Compound & Symmetry & Method & Conduction-band density-of-states effective mass [mₑ] & Effective density of states for electrons at room temperature [cm⁻³] & Spacing of the two lowest CBs [eV] & Hole mass [mₑ] & Density-of-states mass md* for holes [mₑ] & Effective density of states at the valence band edge at room temperature [cm⁻³] \\
\hline
Rb6AuI2Br3 & C2/m, #12 & r2SCAN+rVV10 & 2.2 & 8.3e+19 & 0.35 & 5.7 & 7.7 & 5.4e+20 \\